{"compound": "Cl/Si(100)-(2×1) (two Cl per dimer, one on each atom)", "system": "one impact of a neutral 25 eV He atom, incident along the surface normal, on a trajectory passing 1.91 Å from the Si atom 1.2 Å below the top and 0.14 Å from the Si atom 2.5 Å below the top, substrate at 0 K", "method": "r2SCAN molecular dynamics", "remark": "not checked against measurements; the pseudopotentials make the closest collision's repulsion too low; one trajectory, not a mean", "kinetic energy of the scattered He [eV]": 15.20, "scattered He energy normalized to its incident energy [%]": 60.8}